DFT results

According to DFT (PBEsol), the (110) face of Ag6Zn7 intermetallic in I4/mmm has a work function of 4.7 eV. According to DFT (r2SCAN), BaCaPd intermetallic in P21/c has an intermediate-to-maximum principal plasma frequency ratio of 0.98, a total solar absorptance of a smooth, flat surface of 45 %, a visible light transmittance of a film 10 nm thick of 47 %, a negative of the ratio of the real to the imaginary part of the permittivity at 633 nm of 0.41, an optical reflectivity at a wavelength of 633 nm of 53 % and a polarization contrast in reflectance at 633 nm of 10 points.